Calculated properties

TaMoN$_2$ (11-20) surface in P-3m1, no. 164, 7.2 Å film by GGA-PBEsol -> average DOS within approximately ±0.2 eV of the Fermi level 0.552 states/eV per atom
Y5Sc4Rh4 in I4/m, (101) surface, 3.9 Å film by GGA-PBEsol -> average DOS within approximately ±0.2 eV of the Fermi level 1.108 states/eV per atom
CoPtNiAl (11-20) surface in R3m, no. 160, 4.0 Å film by GGA-PBEsol -> average DOS within approximately ±0.2 eV of the Fermi level 1.012 states/eV per atom, spin polarization near the Fermi level -56.26 %, largest atomic spin magnetic moment 1.709 μB
Mg$_4$HfAg$_5$ in P4/mmm, no. 123 by GGA-PBEsol -> average DOS within approximately ±0.2 eV of the Fermi level 0.449 states/eV per atom
Hf3VSe6Te2 in Pm, sheet, 2 layers by HSE06+D3(BJ) -> average DOS within approximately ±0.2 eV of the Fermi level 0.225 states/eV per atom, spin polarization near the Fermi level 36.56 %, largest atomic spin magnetic moment 1.823 μB
LaGeI in P-3m1, no. 164, freestanding sheet, 2 layers by LDA (remark: doubtful) -> average DOS within approximately ±0.2 eV of the Fermi level 0.298 states/eV per atom
ZrRuRhGa in F-43m, (110) surface, 4.4 Å film by r2SCAN+SOC -> average DOS within approximately ±0.2 eV of the Fermi level 0.584 states/eV per atom
Ta$_2$Fe$_3$Co, thin (10-10)-oriented layer, about 12 Å thick (on the ordered crystal's own axes), with Mo for the outermost Fe by HSE03 -> average DOS within approximately ±0.2 eV of the Fermi level 0.633 states/eV per atom, spin polarization near the Fermi level 19.36 %, largest atomic spin magnetic moment 3.080 μB
Fe$_2$Co$_2$Ge (0001) surface in R-3m, no. 166, 12.4 Å film by HSE06 -> average DOS within approximately ±0.2 eV of the Fermi level 0.361 states/eV per atom, spin polarization near the Fermi level -43.43 %, largest atomic spin magnetic moment 3.314 μB
NbPtSi (010) surface in Pnma, no. 62, 7.6 Å film by BEEF-vdW -> average DOS within approximately ±0.2 eV of the Fermi level 0.862 states/eV per atom
Sc$_4$Ge$_2$O (100) surface in I4/mmm, no. 139, 4.1 Å film by GGA-PBEsol -> average DOS within approximately ±0.2 eV of the Fermi level 1.533 states/eV per atom
PtAg$_5$ (10-10) surface in P-62m, no. 189, 17.0 Å film by BEEF-vdW -> average DOS within approximately ±0.2 eV of the Fermi level 0.292 states/eV per atom